Simulation summary

## amorphous Ga-Zn oxide (Ga:Zn = 5:1), O atom (bonded to 2 Ga and 1 Zn; 3.24 Å from the defect) at interstitial H (charge -1; as H on metal; nearest metals Ga at 1.5 Å, Ga at 2.5 Å, Ga at 2.8 Å, Ga at 2.9 Å and Ga at 2.9 Å)
HSE06 on r2SCAN geometries results
remark: such values missed their lab check; a learned potential made the glass; usually not the lowest form at this charge; includes a lasting rearrangement of the glass
quadrupole coupling C_Q of ¹⁷O: 3.83 MHz

## ZrSi₂ (Cmcm, #63), Fe_Si defect, most stable of the symmetry-inequivalent sites
r2SCAN results
remark: not checked against measurements
solution energy (against bulk Fe and bulk Si): 0.90 eV

## ligand substitution [Mn(H₃SiO₄)(H₂O)₅]⁺ + H₃SiO₄⁻ → [Mn(H₃SiO₄)₂(H₂O)₄] + H₂O in aqueous solution, ligand, in any protonation state: silicate
PBE0-D3(BJ)/SMD//B3LYP-D4 with 12 explicit outer waters results
remark: the same calculation in ωB97M-V/SMD missed its lab check; the method's mean absolute error on like measurements is 3.3 log units
log10 of the binding constant at 25 °C: 1.6

## Rh (Fm-3m, #225), random substitution of rhodium by arsenic, 2.9 for every 100 atomic sites of the perfect crystal
PBEsol results
density: 12.6 g/cm³
volume change from the perfect crystal with as many sites (uncertain by 0.5 points or more): 0.3 %

## Pt₂Al₃ (P-3m1, #164), V_Al–Oᵢ pair, Al vacancy at Wyckoff 1a
r2SCAN results
remark: only metastable, as the same atoms are lower as a pair
relaxation volume (180-site supercell): 3.0 Å³
distance from the defect atom to the nearest Al atom: 1.83 Å
distance from the O defect atom to the center of the vacant site: 2.44 Å
Bader charge of the O defect atom: -1.65 e

## Co monomer on Ta(110) with a quarter of the first-layer atoms replaced by Au
PBEsol results
remark: the same calculation in r2SCAN+rVV10 missed its lab check on metal adatoms; the added element's arrangement is assumed
adsorption energy from the free atom (negative if bound): -5.174 eV

## monoclinic HfO₂ (P2₁/c, #14), Hᵢ–W_Hf pair, charge 0, spin 1/2, about C1 symmetry, nucleus: Hf with 7 O at 2.04 to 2.26 Å, 3.34 Å from the atom with the most spin
HSE06 results
remark: hardly checked against measurements for such a metal; the isotropic part lacks core polarization
isotropic ¹⁷⁷Hf hyperfine coupling a: 9.27 MHz
axial ¹⁷⁷Hf hyperfine coupling b (A∥ = a + 2b): -0.29 MHz

## surface step RuH₂(PF₃)₄* + H* → RuH(PF₃)₄* + H₂* on the Al-terminated RuAl(100) surface carrying 13.6 preadsorbed H per nm², supercell area of 1.61 nm²
harmonic transition-state theory on r2SCAN+rVV10//rev-vdW-DF2 results
remark: the same calculation in rev-vdW-DF2 missed its lab check on clean surfaces' barriers; an adsorbed state may be short-lived; it may split as it lands; may be too fast, as any rise to the separated fragments isn't counted
log10 of the forward rate constant in s⁻¹ (200 °C, per site at unit coverages): 10.0
log10 of the forward rate constant in s⁻¹ (300 °C, per site at unit coverages): 10.5
log10 of the forward rate constant in s⁻¹ (400 °C, per site at unit coverages): 10.9

## Mo₂C (Pbcn, #60), vacancy-assisted Be migration, substituting for Mo, with an Mo vacancy partner, cell setting a < c < b
PBEsol on r2SCAN geometries results
remark: not checked against measurements; activation energies built on it missed their lab check
migration barrier (along [001]): 2.47 eV
upper bound on the migration barrier (within the (010) plane): 2.87 eV
upper bound on the migration barrier (in all three dimensions): 3.04 eV
top of the highest hop in which the guest moves (above the lowest guest-vacancy pair): 1.16 eV

## SiO₂ (P3₁21, #152), (01-11) surface, α-quartz, 16.7 Å slab, stepped surface, 7.31 × 9.83 Å surface cell at 110°, on one of the two faces, O atom 0.90 Å below the topmost atom
r2SCAN results
remark: the slab may have begun to change phase, so it may depend on the thickness; the clean faces are a reconstruction, which may need heat to form; may depend on the slab's thickness; the indices depend on the axes' setting, which may be turned 180° about c from the usual one
Bader charge: -1.62 e
shortest O-Si distance: 1.606 Å

## F2 adsorbed on fluorinated bixbyite In2O3(111), with 3.4 bridging F per nm², coverage 0.56 per nm², reacted: split into 2 × F (on In), 1 F-F bond opened
RPBE-D3//r2SCAN+rVV10 results
remark: not checked against measurements; other products may be lower
reactive adsorption energy from the gas (negative if exothermic): -2.30 eV

## gaseous Zn(allyl)Me, name: (allyl)(methyl)zinc
binary-encounter-Bethe (BEB) theory on G0W0 levels//ωB97X-D3(BJ) results
remark: not checked against measurements
total electron-impact ionization cross section at 10 eV: 0.298 Å²
total electron-impact ionization cross section at 12 eV: 0.879 Å²
total electron-impact ionization cross section at 15 eV: 2.49 Å²
total electron-impact ionization cross section at 20 eV: 5.60 Å²
total electron-impact ionization cross section at 30 eV: 10.1 Å²
total electron-impact ionization cross section at 50 eV: 13.8 Å²

## Ru₂Al₃ (I4/mmm, #139), isolated 0.65 nm thick (110) slab, 3-layer slab at 300 K, current in the [1-1-1] direction
PBEsol on rescaled r2SCAN geometries results
remark: not checked against measurements
ballistic conductance per width (Fermi level shifted by -0.2 eV): 3.89 G₀/nm
ballistic conductance per width (Fermi level shifted by -0.1 eV): 4.46 G₀/nm
ballistic conductance per width (Fermi level shifted by +0.1 eV): 4.47 G₀/nm
ballistic conductance per width (Fermi level shifted by +0.2 eV): 4.53 G₀/nm

## SiC (P6₃mc, #186), N_i at the C-terminated core of the 30° Shockley partial of a basal-plane dislocation, 4H polytype, Burgers vector 1/3⟨1-100⟩, line along ⟨11-20⟩, glide plane (0001), core structure: glide set, with its core atoms paired along the line, one defect per 12.3 Å of line
r2SCAN results
remark: this method missed its lab check in Si; the core shifts or is rebuilt, so it depends on the defects' spacing
binding energy to the dislocation (positive if they attract, Fermi level at mid-gap, charge +1 at the core and 0 in the bulk): 3.27 eV
binding energy to the dislocation (positive if they attract, charge +1): 4.00 eV
binding energy to the dislocation (positive if they attract, charge 0): 3.27 eV
binding energy to the dislocation (positive if they attract, charge -1): 3.64 eV

## bare Ir(111), surface Ir atom (bonded to 9 Ir, and to Co of the adsorbate; level with the adsorbate-free surface's top heavy atom) beside reacted Co(CO)3(NO) (split into C2CoNO3 (on Ir) and CO (on Ir)), coverage 0.98 per nm²
RPBE ΔSCF on r2SCAN+rVV10 geometries results
remark: its lab check passed, but had no case like this; other products may be lower
core-level Ir 4f7/2 binding energy (from the Fermi level, calibrated to one measured line): 60.36 eV
core-level Ir 4f7/2 binding-energy shift (relative to the substrate's own line): -0.45 eV

## ordered Hf₀.₅Zr₀.₅O₂ (P2₁, #4), Pd_Zr defect, ordered alloy
r2SCAN with HSE06 band edges results
remark: less sure for a partly filled d or f shell; the carriers may be the host's own; a charge may not be stable; the host's gap may be too narrow
transition level above valence band (+3/+2): 0.48 eV
transition level below conduction band (+3/+2): 5.23 eV